Computed values

ωB97M-V//ωB97X-D3(BJ) run on gas-phase dissociative electron attachment e⁻ + SiCl2(OSiMe3) → SiCl(OSiMe3)⁻ + Cl (remark: not checked against measurements) finished: thermochemical threshold energy at 0 K = 2.22 eV
HSE06-D3(BJ)//r2SCAN+rVV10 run on 2×1-reconstructed clean Si(001), reaction BH3(g) → BH2* + H* (dissociative adsorption; BH2 goes to the Sb atom and H to the Si atom) at the two atoms of one dimer (bare Si and bare Sb), 2.36 nm² surface cell (remark: not checked against measurements; other bonds change too) finished: reaction energy (from the separated reactants to the product) = -1.48 eV
CCSD(T)//ωB97X-D3(BJ) run on dissociative ionization of gaseous CHF2OCH3 to CHF2⁺ + OCH3 + 2e⁻ by electron impact, parent molecule: difluoromethyl methyl ether finished: thermochemical threshold energy at 0 K = 13.02 eV
r²SCAN run on F on O's site in amorphous InGaZnO4, at an O site originally bonded to Zn at 1.91 Å, In at 2.16 Å, In at 2.16 Å, In at 2.29 Å (remark: a learned potential made the glass; not checked against measurements; one site in one model; includes a lasting rearrangement of the glass) finished: transition level below conduction band (+1/-1) = -1.16 eV
harmonic transition-state theory on rev-vdW-DF2 run on surface reaction SiH2N(C(CH3)(NCH(CH3)2))(CH(CH3)2)(ads) → iPr-amd(ads) + SiH2(ads) on the Co/Si termination of CoSi(100), iPr-amd: N,N'-diisopropylacetamidinate (remark: this method missed its lab check on barriers) finished: log10 of the forward rate constant in s⁻¹ (200 °C) = 10.5, log10 of the forward rate constant in s⁻¹ (300 °C) = 10.7, log10 of the forward rate constant in s⁻¹ (400 °C) = 10.9, log10 of the backward rate constant in s⁻¹ (300 °C, per site at unit coverages) = 7.7
HSE06 on r2SCAN geometries run on amorphous oxide with a metal composition of In:Ga:Zn = 2:1:2, O atom (bonded to 3 Zn; 2.90 Å from the defect) at interstitial H (charge -1; as a hydroxyl; nearest metals Ga at 2.4 Å, Zn at 2.4 Å, Zn at 2.6 Å, Zn at 2.7 Å and Zn at 2.9 Å) (remark: such values missed their lab check; a learned potential made the glass; metals trap two of the electrons, and in HSE06 such forms are almost never as stable as charge +1; includes a lasting rearrangement of the glass) finished: quadrupole coupling C_Q of ¹⁷O = 3.94 MHz
B2GP-PLYP-D3(BJ)//ωB97X-D3(BJ) run on the gas-phase ion-pair formation e⁻ + CuCp(PF3) → CuCp⁺ + PF3⁻ + e⁻ (remark: not checked against measurements) finished: thermochemical threshold energy at 0 K = 10.03 eV
HISS run on alpha-quartz silicon dioxide, pair made of a vacant O site and P incorporated on the Si sublattice, spin-polarized, total moment 0 μB at charge state +1 and 1 μB at charge state 0, not the lowest-energy structure but a metastable one at charge state 0 (remark: such values missed their lab check) finished: vertical emission energy if radiative (electron capture at charge +1) = 0.13 eV, vertical photoionization energy (electron release from charge 0) = 4.86 eV, vertical emission energy if radiative (hole capture at charge 0) = 4.11 eV, vertical photoionization energy (hole release from charge +1) = 8.84 eV
PBE0-D3(BJ)//ωB97X-D3(BJ) run on gas-phase dissociative ionization e⁻ + SiMe3(OtBu) → SiMe2(OtBu) + CH3⁺ + 2 e⁻ (remark: not checked against measurements) finished: thermochemical threshold energy at 0 K = 13.78 eV
HSE06 on r2SCAN+rVV10 geometries run on vacuum-separated ZrO2 (010) slab containing 6 cation planes and constructed from the non-centrosymmetric orthorhombic structure (space group Pca2_1), P ∥ c, 2 NH3(ads) per face, 27 Å² cell (remark: not checked against measurements) finished: surface energy (mean of both faces, relative to the crystal and free NH3 at 0 K) = 0.8 J/m², energy relative to the bulk monoclinic (P21/c) phase and free NH3 at 0 K = 292.3 meV per cation, energy of the crystal that it was cut from relative to the bulk monoclinic (P21/c) phase = 62.7 meV per cation, energy change from the bare film (per NH3 taken up, negative if favorable) = -0.772 eV
r2SCAN with HSE06 band edges run on α-Si3N4 (space group P31c), interstitial Au (remark: a lower state may be missing; such peaks were too low in GaN) finished: emission peak if radiative (hole capture at charge 0) = 2.73 eV
spin-polarized r2SCAN+rVV10 on geometries relaxed without spin run on orthorhombic (Pca2_1) Hf0.5Zr0.5O2(001) ferroelectric capacitor with W(110) electrodes at zero bias, 8 cation planes thick, ordered alloy, bcc W strained to fit the film, abrupt single-domain model, polarization counted from cubic fluorite, with 1/2 O removed for each outermost cation at its top interface, polarized away from the top interface (remark: the same calculation in HSE06 missed its lab check) finished: electron barrier (interface that the polarization points away from) = 1.62 eV, electron barrier (interface that the polarization points toward) = 1.93 eV, hole barrier (interface that the polarization points away from) = 3.00 eV, hole barrier (interface that the polarization points toward) = 2.70 eV